[hybrid DFT (HSE06)] silicon, Mn_Si defect, charge -2, spin 5/2, about Td symmetry, nucleus: Si with 4 Si at 2.33 to 2.36 Å, 3.87 Å from the atom with the most spin, mean of 12 alike (remark: rough, as it's sensitive to the k-mesh; the isotropic part lacks core polarization): isotropic ²⁹Si hyperfine coupling a = -4.16 MHz, axial ²⁹Si hyperfine coupling b (A∥ = a + 2b) = -0.39 MHz
[hybrid DFT (HSE06)] disilicon dinitride oxide in #36, Fe_Si defect, charge +1, spin 3/2, about C1 symmetry, nucleus: Si with 1 O at 1.61 Å and 3 N at 1.71 to 1.76 Å, 2.99 Å from the atom with the most spin (remark: the ground state is unsure; the isotropic part lacks core polarization): isotropic ²⁹Si hyperfine coupling a = -5.87 MHz, axial ²⁹Si hyperfine coupling b (A∥ = a + 2b) = -0.81 MHz
[PBEsol on HSE06 geometries] alpha-quartz silica, B_Si defect, charge 0, spin 1/2, about C1 symmetry, nucleus: Si with 4 O at 1.61 to 1.62 Å, 4.18 Å from the atom with the most spin (remark: the isotropic part lacks core polarization): isotropic ²⁹Si hyperfine coupling a = 1.48 MHz, axial ²⁹Si hyperfine coupling b (A∥ = a + 2b) = -0.17 MHz
[DD-PBE0 on HSE06 geometries] 4H-SiC in P63mc, W on Si's site, 4H polytype, charge +1, spin 1/2, on the quasi-cubic site of Si, about Cs symmetry, nucleus: Si with 4 C at 1.88 to 1.89 Å, 3.18 Å from the atom with the most spin (remark: the isotropic part lacks core polarization): isotropic ²⁹Si hyperfine coupling a = -62.1 MHz, axial ²⁹Si hyperfine coupling b (A∥ = a + 2b) = -4.23 MHz
[hybrid DFT (HSE06)] beta-Si3N4 in P63/m, vacancy of N next to interstitial H, charge -1, spin 1/2, on the N site with 3 Si at a mean 1.74 Å, about C1 symmetry, nucleus: Si with 1 H at 1.71 Å and 3 N at 1.77 to 1.81 Å, 2.93 Å from the atom with the most spin (remark: this charge is never the stable one; the isotropic part lacks core polarization): isotropic ²⁹Si hyperfine coupling a = -439 MHz, axial ²⁹Si hyperfine coupling b (A∥ = a + 2b) = -21.1 MHz